Computed values

crystal, space group, system, functional, Fermi-level-referenced binding energy (BE) [eV], binding energy shift ΔEB [eV], initial-state contribution to the core-level shift [eV], final-state contribution to the core-level shift [eV]
Mn3B4, Immm, "Mn 2p core level, reference: ferromagnetic MnP, in space group 62", r2SCAN, 638.79, 0.09, -0.22, 0.32
hexagonal Nb₃SnS₆, P6₃22, "S 2p, reference: 2H-TaS2, in space group 194", r2SCAN, 161.27, 0.46, 0.45, 0.01
Ba5Ge3F, I4/mcm, "Ba 3d core level, reference: barium, in space group 229", r2SCAN, 779.88, -0.62, -0.96, 0.33
C49 zirconium disilicide, -, "Zr 3d, reference: zirconium, in space group 194", r2SCAN, 179.09, 0.29, 0.06, 0.23
cubic titanium(IV) carbide, -, "C 1s, reference: graphite, in space group 194", r2SCAN, 281.37, -3.03, -1.64, -1.39
CrB-type niobium monoboride, Cmcm, "B 1s, reference: ZrB2, in space group 191", r2SCAN, 187.71, -0.19, 0.00, -0.19
orthorhombic SnMgSr, Pnma, "Mg 2p, reference: magnesium, in space group 194", r2SCAN, 50.18, 0.68, 0.35, 0.33
GdRh2B2C, I4/mmm, "B 1s core level, reference: ZrB2, in space group 191", r2SCAN, 187.46, -0.44, -0.46, 0.02